DFT results

Task: estimate the r2SCAN meta-GGA result for tetragonal RbPt<sub>5</sub>Ge<sub>2</sub> (No. 123).
Answer: modulus of rigidity 28 GPa and Young modulus 72 GPa

Q: What does r2SCAN meta-GGA give for hexagonal V<sub>36</sub>Rh<sub>17</sub>GeC<sub>18</sub> (No. 187)?
A: The modulus of rigidity is 110 GPa and the Young modulus is 290 GPa.